DFT results

When the bcc vanadium metal (111) surface (3.4-Å-thick slab) is calculated with HSE12, the density of states within about 0.2 eV of the Fermi level is 0.485 states/eV per atom.

When FeLiN (Pmn2₁) is calculated with TM, the density of states within about 0.2 eV of the Fermi level is 0.335 states/eV per atom.

When the Al₂Ag₅ (101̄1) surface (R3̄m) (7.5-Å-thick slab) is calculated with DFT (r2SCAN) (remark: doubtful: the cells may differ in a second way, such as a distortion that only some of them made, so their differences needn't come from the stated change), the density of states within about 0.2 eV of the Fermi level is 0.384 states/eV per atom.

We ran hybrid DFT (HSE06) on the NiV (110) surface (P4/mmm) (5.3-Å-thick slab) and found that its density of states within about 0.2 eV of the Fermi level is 0.754 states/eV per atom.

When the AlMo (001) surface (Fd3̄m) (7.7-Å-thick slab) is calculated with r2SCAN+SOC, the density of states within about 0.2 eV of the Fermi level is 0.769 states/eV per atom.

When the Ga₂IrCr (110) surface (Fm3̄m) (6.4-Å-thick slab) is calculated with DFT (LDA), the density of states within about 0.2 eV of the Fermi level is 0.562 states/eV per atom, the spin polarisation near the Fermi level is 5.74 % and the largest spin moment on one atom is 3.139 μB.

We ran hybrid DFT (HSE06) on SrScSn (P4/nmm) and found that its density of states within about 0.2 eV of the Fermi level is 0.987 states/eV per atom.

When the Rh₉TaPu₂ (0001) surface (P3̄m1) (20.4-Å-thick slab) is calculated with hybrid DFT (HSE06), the density of states within about 0.2 eV of the Fermi level is 1.004 states/eV per atom.